Cu3FeSc4O9 [P-6m2]; r2SCAN+U; modulus of elasticity in shear: 49 GPa; elastic modulus (E): 134 GPa
BaLa2MnO6 [Cm]; r2SCAN+U; E_form: -3.03 eV atom⁻¹